Simulation summary

| formula | system | theory | Ge 4s contribution to the orbital from which the electron is removed in vertical ionisation [%] | O 2p contribution to the orbital from which the electron is removed in vertical ionisation [%] | Ge 4p contribution to the orbital from which the electron is removed in vertical ionisation [%] | F 2p contribution to the orbital from which the electron is removed in vertical ionisation [%] | portion of the vertically ionised orbital falling outside the shells occupied in the free atoms [%] | RMS radius of the vertically ionized orbital [Å] |
|---|---|---|---|---|---|---|---|---|
| gaseous GeF(OH)2 | name: fluorodihydroxogermanium | ωB97M-V//ωB97X-D3(BJ) | 31 | 31 | 23 | 9 | 5 | 1.7 |